Simulation summary

Crystal  Symmetry  Case  Method  Remark  Result
an O vacancy near the interface of SiO2 on Si(110)  -  2.6 Å into the amorphous SiO2 from interface 1, total charge 0, reaction: Si-Si + H2 → Si-H + H-Si  r²SCAN+rVV10  one path at one site in one model; may include a change elsewhere in the stack; not checked against measurements  initial-state energy relative to the isolated neutral site and gas-phase H2 -0.07 eV; ETS − E(site⁰) − E(H2, gas) 2.10 eV; energy change from the isolated neutral site and gaseous H2 to the final state -0.82 eV
c-Si  -  Au–N defect pair (Au_{Si}–N_{Si}), net spin moment: 2 μB for charge 0, 1 μB for charge -1  r²SCAN + one-dimensional multiphonon theory with HSE06 coupling  the spin is unsure; from an extrapolated curve; such values missed their lab check badly, and real capture can be far faster  σn(T = 300 K) for direct multiphonon capture of an electron at a defect of charge 0 3.3e-17 cm²
β-Si3N4(0001) with 6.0 NH2 and 6.0 NH per nm²  -  band of the antisymmetric Hf-N stretch of NH2 bonded to Hf (2 modes per cell) at the reacting site after the step N-HfCl(NH2)2* + NH3 → N-Hf(NH2)3* + HCl (earlier: HfCl4 binds at N-H and loses Cl as HCl, then NH3 replaces the grafted group's Cl with NH2, releasing HCl (twice)), 1.5 nm² cell  DFT-PBEsol  not checked against measurements; the product may have lower forms; less sure, as it couples to atoms that were held  IR intensity per cell with the field normal to the surface 3.2 km/mol
TiSi2  Cmcm  free-standing wire, 1.36 nm across and running along [100],, modeled as a periodic Ti12Si24 cell of 36 atoms  RPBE on rescaled r²SCAN geometries  this method missed its lab check on elements' work functions  work function 4.52 eV
reaction Ru(EtCp)(dmpd)* + O* → Ru(EtCp)* + CH3C(CH2)CHC(CH3)CH2O* on Ru(10-11)  -  dmpd: 2,4-dimethylpentadienyl  harmonic transition-state theory on optB88-vdW//rev-vdW-DF2  the same calculation in rev-vdW-DF2 missed its lab check on barriers; only an estimate, as no saddle converged  log10 k_fwd (s⁻¹ per site, unit coverages) at 200 °C 7.5; log10 k_fwd (s⁻¹ per site, unit coverages) at 300 °C 8.5; log10 k_fwd (s⁻¹ per site, unit coverages) at 400 °C 9.2; base-10 logarithm of the per-site reverse rate constant in s⁻¹ at 300 °C and unit coverages -10.3
beta-Ga2O3  C2/m  Ca on Ga's site next to Si on Ga's site, charge 0, on the Ga site with 6 O at 1.94 to 2.07 Å and the Ga site with 4 O at 1.84 to 1.87 Å, atom: Si with 4 O at 1.61 to 1.66 Å, part of the defect  PBEsol ΔSCF on r²SCAN geometries  such values missed their lab check; the frozen core may make Si's shifts 10 to 20% too large  Si 2p BE shift referenced to the silicon-on-gallium defect with charge +1 -0.42 eV
oxidation of the In–As bond in the InAs cluster model In(OH)2(H2O)-AsH2 by H2O2 in aqueous solution  -  multi-step oxidation in 1 M etchant, no added explicit water molecules  ωB97M-V/SMD//B3LYP-D4  this method missed its lab check; B3LYP-D4 and ωB97M-V disagree, so the saddle may be misplaced; probably too high, as this functional overestimates saddles with a long O-O bond; the metal has fewer neighbors than in many solids, so may react far more easily than its film; the metal may hold too few waters; ωB97M-V's barriers on metals are below measured ones  free energy of activation ΔG_act (25 °C, max. rise from reactants or any prior minimum) 127.8 kJ mol⁻¹; log10 of the reaction rate per bond in 1/s from the Eyring equation at 25 °C with 1 M etchant -9.6
SiH(CH3)2-OSiH3 (a model compound for silanized oxides or low-k films) undergoing Si–O cleavage by HF2⁻ in aqueous medium  -  3 additional explicit water molecules, 1 M etchant, associative mechanism  DLPNO-CCSD(T)/CBS//B3LYP-D4 plus ωB97M-V/SMD solvation  this method missed its lab check  ΔGRC relative to isolated reactants (T = 25 °C) 35.4 kJ mol⁻¹; relative Gibbs energy of TS1 (Si-F formation, 25 °C, separated reactants taken as zero) 80.2 kJ mol⁻¹; ΔG(separated reactants → intermediate adduct) at 25 °C 53.7 kJ mol⁻¹; Gibbs free energy ΔG at 25 °C of the second transition state, in which the Si–O bond breaks and H is transferred, referenced to infinitely separated reactants 67.8 kJ mol⁻¹; ΔGPC relative to isolated reactants (T = 25 °C) 31.7 kJ mol⁻¹
the reaction Ni(dmap)2* → Ni(CH3N(CH3)CH2C(CH3)O)(dmap)* + H* on Al/Ni-terminated NiAl(110) precovered with 1.2 dmap per nm²  -  1.64 nm² cell, dmap: 1-dimethylamino-2-propoxide  RPBE//rev-vdW-DF2  the layer has a lower arrangement that the search missed; the search may have missed a lower arrangement of the layer; the clean surface was searched harder than the layer  transition-state destabilisation relative to the clean surface, both energies referenced to the gas (positive = less stable) 1.03 eV
CoCl2 on the Si-terminated (111) surface of CoSi2 precovered with 10.8 H/nm²  -  surface cell area 1.12 nm²  rev-vdW-DF2  -  Bader charge on the adsorbate (net) -1.12 e; Δφ on adsorption 0.25 eV; highest harmonic wavenumber of the adsorbate 284 1/cm
slab of Ge(111) whose top-layer atoms are each capped with one H  -  etch step (*Ge)3GeH + Br(g) → (*Ge)3Ge• + HBr(g) (Br• taking H), 1.25 nm² surface cell  rev-vdW-DF2//r²SCAN+rVV10  not checked against measurements; without the halogen atom's spin-orbit coupling  reaction energy from separated reactants to separated products -0.90 eV; energy of reaction from infinitely separated reactants to surface-bound products prior to desorption -1.18 eV
InGaZnO4 in a low-density amorphous state at 4.75 g/cm³  -  O atom (of those within 4 Å) whose 1s level changes most at an O vacancy (charge 0)  r²SCAN with a full core hole  such values missed their lab check; a learned potential made the glass; some sites aren't minima in HSE06; some sites include a lasting rearrangement of the glass  spectral centroid Ec of the O K-edge absorption over 528–548 eV at 1 eV broadening, calibrated using the measured ZnO peak and averaged over the 5 sites with 2 In + 1 Zn coordination 538.36 eV; centroid of the O K-edge X-ray absorption spectrum between 528 and 548 eV, broadened by 1 eV, aligned to the experimental peak of ZnO and averaged over the 6 sites where O is coordinated by 1 In, 1 Ga and 1 Zn 538.46 eV; chemical shift of the O K-edge NEXAFS onset from the same atom's defect-free value, mean across 32 sites -0.42 eV; ΔE_onset (O K-edge XAS, same atom with defect minus without, min over 32 sites) -1.38 eV; defect-induced shift of the O K-edge XAS onset for the same atom (highest of 32 sites) 0.25 eV; 1σ dispersion of the change in onset position of the oxygen K absorption edge over 32 sites 0.40 eV